* a free-standing (101) film of 6 cation layers cut from tetragonal (P42/nmc) ZrO2, indexed on a 3.6 × 3.6 × 5.2 Å cell, with 2 H2O taken up on each face, doped with 2 N for O and 1 O vacancy per 45 Å² cell, dopants in the middle layers: PBEsol on r²SCAN+rVV10 geometries (remark: not checked against measurements; sensitive to the arrangement of H) size of the change in the vacuum-level discontinuity caused by doping 0.14 eV
* unsupported (101) nanosheet comprising 6 cationic layers of t-ZrO$_{2}$ (P42/nmc), indexed on a 3.6 × 3.6 × 5.2 Å cell, 2 H$_{2}$O adsorbed on each face, 2 La substituting for Zr and 1 O vacancy per 45 Å² cell, dopants in the central layers: PBEsol on r²SCAN+rVV10 geometries (remark: not checked against measurements; sensitive to the arrangement of H) size of the change in the vacuum-level discontinuity caused by doping 0.20 eV